1. tungsten carbide-type tantalum nitride (10−10) covered by molybdenum(110): r2SCAN+rVV10 work of separation (WoS) 3.62 J/m2, work of adhesion (capped at twice the metal surface energy) 3.62 J/m2, wetting angle 85.8 °, interfacial distance 1.84 Å
2. Pm-3m KMgF3(110) on F-43m SiGe(110), fit 2: r2SCAN+rVV10 with HSE06 band edges valence band offset Ev(film) − Ev(substrate) -7.11 eV, conduction band offset Ec(film) − Ec(substrate) 1.68 eV
3. potassium niobate–KTaxNb1−xO3 (x = 0.25) heterointerface, (001) orientation, at the in-plane lattice constant of KTa0.25Nb0.75O3: a dielectric-dependent hybrid+SOC valence band offset Ev(first layer) − Ev(second layer) 0.0455 eV, computed energy gap of the first layer 2.89 eV, computed energy gap of the second layer 3.02 eV
4. Cu1 Na3 O12 Ta4 [Pm, No. 6]: r2SCAN meta-GGA volume per atom 11.5 A^3/atom
5. TiTc(111) [Pm-3m]/zinc sulfide (111)A [F-43m] stack, lattice match 2: r2SCAN+rVV10 (remark: this method failed a lab check: work of separation) work of interfacial separation 2.42 J/m2
6. Ge2 O6 Pb1 [P-31m, No. 162]: r2SCAN meta-GGA incompressibility 189 GPa
7. Pm-3m YPt3(111) on Fm-3m LiI(100): r2SCAN+rVV10 shortest interatomic distance across the interface 2.50 Å, interface dipole barrier 0.502 eV
8. Os(0001) on HfO2(210) (polar orthorhombic hafnia structure): r2SCAN+rVV10 interfacial distance 1.98 Å
9. tin diselenide (0001) [P-3m1]/MgSe2(100) [Pa-3] stack: r2SCAN+rVV10 work of interfacial separation 0.245 J/m2, shortest interatomic distance across the interface 3.24 Å, interface dipole barrier 0.0837 eV
10. InxGa1−xAs (x = 0.75)–InxAl1−xAs (x = 0.25) heterointerface, (001) orientation, at the in-plane lattice constant of InP: HSE06+SOC conduction band offset Ec(second layer) − Ec(first layer) 0.929 eV, valence band offset Ev(first layer) − Ev(second layer) 0.376 eV, computed energy gap of the first layer 0.448 eV, computed energy gap of the second layer 1.75 eV
11. Pmmn Ag3Sn(001) on P42/mnm MgSb2O6(001), fit 2: r2SCAN+rVV10 shortest interatomic distance across the interface 2.01 Å, interface dipole barrier -1.33 eV
12. silver iodide (110) [F-43m]/Ag2SiS3(001) [P21/c] stack, lattice match 2: r2SCAN+rVV10 work of interfacial separation 0.318 J/m2, shortest interatomic distance across the interface 2.44 Å, interface dipole barrier 0.361 eV
13. platinum(100) [Fm-3m]/strontium hydride chloride (001) [P4/nmm] interface: r2SCAN+rVV10 with HSE06 band edges (remark: this method failed a lab check: a barrier's change between two metals on one substrate) φBn 2.72 eV, φBp 2.32 eV
14. platinum diselenide (0001) [P-3m1]/tungsten disulfide (0001) [P63/mmc] stack: r2SCAN+rVV10 (remark: this method failed a lab check: work of separation) work of interfacial separation 0.300 J/m2
15. cobalt digermanide (110) [Cmce]/beryllium telluride (110) [F-43m] stack: r2SCAN+rVV10 (remark: this method failed a lab check: work of separation) work of interfacial separation 0.839 J/m2
16. Ti6Ge2Si [P-62m]: r2SCAN meta-GGA net spin moment 0.00 Bohr magnetons per atom